| Formula | Symmetry | Functional | Shear modulus μ [GPa] | Modulus of elasticity in tension [GPa] |
|---|---|---|---|---|
| YbBeGe | P4/nmm | DFT-r2SCAN | 49 | 120 |